{"compound": "hydroxylated monoclinic HfO2(001) surface bearing 7.6 bridging OH per nm²", "system": "reaction O-H* + SiH2(NEt2)2 → O-SiH2(NEt2)* + HNEt2 (first ligand exchange), cell area 1.06 nm²", "method": "r²SCAN+rVV10", "remark": "crowded by its periodic images", "zero-point correction to the activation barrier (from the start of the path) [eV]": 0.00, "ZPE contribution to the barrier height measured from the separated reactants [eV]": 0.03}
{"compound": "wurtzite AlN", "space_group": "P63mc", "system": "Ca_Al-Zn_Al associate, charge 0, spin 1, about C1 symmetry, nucleus: Al with 4 N at 1.86 to 1.90 Å, 1.9 Å from the atom with the most spin, the lower in isotropic coupling's size of 2 such", "method": "PBEsol on HSE06 geometries", "remark": "the isotropic part lacks core polarization", "²⁷Al Fermi contact coupling A_iso [MHz]": -8.51, "axial part b of the aluminum-27 hyperfine interaction (A∥ = A_iso + 2b) [MHz]": 0.24}
{"compound": "tetragonal (P42/nmc) HfO2 with S on 3.12% of the anion sites", "system": "σ = 0, Hf32O62S2 supercell", "method": "DFT (r2SCAN)", "remark": "not checked against measurements; the tetragonal cell is distorted, and is tetragonal only on average", "mean optical dielectric constant": 4.87}
{"compound": "O on N's site with added H near the interface of Al2O3 on Al0.25Ga0.75N(0001)", "system": "in the Al0.25Ga0.75N, 3.6 Å away from interface 1 with Al2O3, gallium face (0001)", "method": "DFT (r2SCAN)", "remark": "one site in one model; the same calculation in HSE06 missed its lab check", "(+2/0) charge transition level above the VBM of Al0.25Ga0.75N [eV]": 1.67}
{"compound": "theta-Al2O3", "system": "Hf_Al-H_i associate, charge -1, spin 1/2, on the Al site with 6 O at a mean 1.93 Å, about Cs symmetry, nucleus: Al with 6 O at 1.86 to 2.06 Å, 3.13 Å from the atom with the most spin, mean of 2 alike", "method": "r²SCAN on HSE06 geometries", "quadrupole coupling constant CQ(²⁷Al) [MHz]": 4.90, "Voronoi atomic spin population ρ [electrons]": 0.004}
{"compound": "amorphous ternary oxide containing gallium and zinc in a mole ratio of 5 to 1", "system": "Ga atom (bonded to 5 O at 1.87 to 2.00 Å), melt-quench model no. 4, without defects", "method": "LAK on r²SCAN geometries", "remark": "such values missed their lab check; a learned potential made the glass; the sign means little, as η is near 1", "⁷¹Ga C_Q [MHz]": 7.5}
{"compound": "Al3Ti", "space_group": "I4/mmm", "system": "D0₂₂-type, tensile strain along [001] with all other stress components relaxed", "method": "DFT (r2SCAN)", "remark": "not checked against measurements; in r2SCAN an instability sets in before the peak", "engineering strain at the peak of the tensile stress–strain curve [%]": 27.5}
{"compound": "aqueous cleavage of the Si-O bond of Si(OH)2-O in the ring Si(OH)2O(SiH2O) (a cluster model of strained SiO2) by two HF", "system": "3 more waters included explicitly, 1 mol dm⁻³ etchant with its components already associated, proceeds associatively", "method": "LC-ωPBE-D3(BJ)/SMD//B3LYP-D4", "remark": "this method missed its lab check", "Gibbs free energy barrier at 25 °C (largest rise from the reactants or any preceding minimum) [kJ/mol]": 35.7, "log10 k (Eyring, per bond, k in s⁻¹, 25 °C, 1 M preassociated etchant)": 6.5}
{"compound": "In interstitial near the amorphous HfO2/amorphous In3GaZn2O8 interface", "system": "5.3 Å into the amorphous HfO2 from interface 1, bonded to 6 O at charge +3, bonded to 1 Hf + 4 O at charge +1", "method": "hybrid DFT (HSE06)", "remark": "one site in one model; the defect moves or rebonds away from this site; its depth differs with its charge", "total spin magnetisation in charge state +3 [Bohr magnetons]": 0.00, "shortest bond length of the In atom, to O, charge state +3 [Å]": 2.088, "IAO charge on the indium atom (q = +3) [e]": 1.13}
{"compound": "cluster of 2 Sn atoms on a single layer of 1T-SnS2", "system": "lowest-lying isomer found, unreacted with the support", "method": "rev-vdW-DF2", "remark": "the same calculation in r2SCAN+rVV10 missed its lab check; the program warned about an electronic state", "binding energy per atom relative to free atoms (positive = bound) [eV]": 2.76}
{"compound": "BN", "space_group": "P63/mmc", "system": "layered hexagonal phase, uniaxial tensile stress along [10-10], transverse stresses relaxed", "method": "optB88-vdW", "σ_true at 15% tensile strain [GPa]": 82.6, "σ_true at 17.5% tensile strain [GPa]": 85.0, "σ_true at 20% tensile strain [GPa]": 83.4, "σ_true at 22.5% tensile strain [GPa]": 76.1}
{"compound": "a-InGaZnO4 with 6.9 surface OH sites per nm²", "system": "band of the Mo-O stretch of O bonded to Mo (the lower in wavenumber of 2 such; one mode per cell) at the reacting site after the step O-H* + O-MoO2Cl* → (O)2MoO2* + HCl (earlier: MoO2Cl2 binds at O-H and loses Cl as HCl), 1.2 nm² surface cell", "method": "DFT (PBEsol)", "remark": "not checked against measurements; one small patch, and a learned potential made the glass; the product may have lower forms", "out-of-plane IR intensity per cell [km/mol]": 75}
{"compound": "ZrHfO4", "space_group": "Pc", "system": "Ta_Hf-Y_Zr associate, polar orthorhombic phase, Hf and Zr in alternate (001) planes, charge +1, spin 1/2, about C1 symmetry, nucleus: Ta with 7 O at 1.92 to 2.26 Å, part of the defect, 4.84 Å from the atom with the most spin", "method": "r²SCAN on HSE06 geometries", "remark": "transition-metal guests' couplings missed their lab check; a lower, rearranged state exists; the isotropic part lacks core polarization; in a test radical the isotropic part was over 25% off the all-electron value", "A_dip(¹⁸¹Ta) (A∥ = A_iso + 2A_dip) [MHz]": 0.20}
{"compound": "interstitial H near the SiO2/Si(110) interface", "system": "a-SiO2 at 3.0 Å from interface 2, q = +1 with 1 bonded O, q = -1 with 1 bonded Si, Fermi level at EV(Si), against gas-phase H2 molecules", "method": "hybrid DFT (HSE06)", "remark": "one site in one model; not checked against measurements", "ΔHf (q = +1) [eV]": 0.42}
{"compound": "amorphous In-Ga oxide (In:Ga = 2:1)", "system": "O atom (bonded to 2 In and 1 Ga at 1.84 to 2.06 Å), defect-free, quenched sample 6", "method": "LAK on r²SCAN geometries", "remark": "such values missed their lab check; a learned potential made the glass", "¹⁷O quadrupole coupling constant (C_Q) [MHz]": 4.55}
{"compound": "bare silicon (100) with p(2×2) dimer buckling", "system": "one impact of a neutral 25 eV Ar atom, incident at 30° from the normal, on a line that passes 0.69 Å from Si at the top and 1.27 Å from Si 1.4 Å below the top, slab at 0 K, at the moment of the greatest force on the projectile", "method": "r²SCAN molecular dynamics", "remark": "one trajectory, not a mean", "force experienced by the projectile [eV/Å]": 28.2, "projectile–Si nearest-neighbor distance [Å]": 1.59, "projectile depth d below the host's uppermost atom (d < 0 above it) [Å]": -0.70, "instantaneous projectile kinetic energy [eV]": 11.09}
{"compound": "aqueous [Cu(C6H4N3)2]⁻", "system": "linear, singlet, ligand bound by 2 ring N; ligand, in any protonation state: benzotriazole", "method": "ωB97M-V/SMD//B3LYP-D4 with 12 explicit outer waters", "net IAO charge on the outer-sphere waters [e]": -0.37}
{"compound": "amorphous phase of In-Ga-Zn-O with 3:2:1 cation stoichiometry", "system": "Ga atom (bonded to 4 O at 1.82 to 1.90 Å), melt-quench model no. 8, without defects", "method": "r²SCAN with semicore states", "remark": "such values missed their lab check; a learned potential made the glass", "⁷¹Ga C_Q [MHz]": 23.0}
{"compound": "reaction MoCp2* → Mo(cyclo[CCHCHCHCH])(Cp)* + H* on Mo/Si-terminated tetragonal MoSi2(110)", "method": "harmonic transition-state theory on RPBE//rev-vdW-DF2", "log₁₀ of the forward rate constant kf (s⁻¹) at 200 °C": 9.3, "log₁₀ of the forward rate constant kf (s⁻¹) at 300 °C": 9.9, "log₁₀ of the forward rate constant kf (s⁻¹) at 400 °C": 10.4}
{"compound": "one Re atom on an unsupported 1H-MoS2 monolayer in which a single Mo is replaced with Nb", "method": "rev-vdW-DF2 on r²SCAN+rVV10 geometries", "remark": "the same calculation in r2SCAN+rVV10 missed its lab check", "transition-state energy for penetration relative to the free atom [eV]": -1.14, "energy at the top of the pass-through path measured from the adatom state on the pristine monolayer [eV]": 0.72}
{"compound": "aqueous [Au(NH2OH)2]⁺", "system": "linear, singlet, ligand bound by 2 amine N, protonated at O on N ×2; ligand, in any protonation state: hydroxylamine", "method": "ωB97M-V/SMD//B3LYP-D4 with no outer waters", "lowest gold–amine N Wiberg bond order": 0.40, "max. Wiberg bond order Au···N (ligand amine)": 0.41}
{"compound": "Ge vacancy near the interface of pseudomorphic Si on Si0.75Ge0.25(001)", "system": "Si0.75Ge0.25 side of interface 1, d = 7.5 Å, NN = 2 Ge + 2 Si", "method": "hybrid DFT (HSE06)", "remark": "one site in one model; includes a wider rearrangement of the stack; this method missed its lab check", "energy of the 0/-1 charge transition level above the valence-band maximum of silicon [eV]": 0.65, "EC − Et (0/-1, Si) [eV]": 0.33}
{"compound": "reaction Hf(N(CH3)2)4* + H* → Hf(N(CH3)2)3* + HN(CH3)2* on Hf/N-terminated HfN(100)", "method": "harmonic transition-state theory on rev-vdW-DF2", "remark": "this method missed its lab check on barriers; the saddle is only one stage's, and another may be higher; DFT didn't follow the whole path", "log10 of the backward rate constant in site⁻¹ s⁻¹ at 300 °C and unit coverages": 0.1}
{"compound": "TiB2", "space_group": "P6/mmm", "system": "vacancy-assisted zinc migration, on the Ti sublattice, in a pair with one Ti vacancy", "method": "optB86b-vdW on r²SCAN geometries", "remark": "not checked against measurements; an upper bound; activation energies built on it missed their lab check", "barrier to migration parallel to the (001) plane [eV]": 5.04, "upper bound on the migration barrier for three-dimensional diffusion [eV]": 8.64, "E_saddle,max (solute hops) − E_min (solute–vacancy pair) [eV]": 0.58}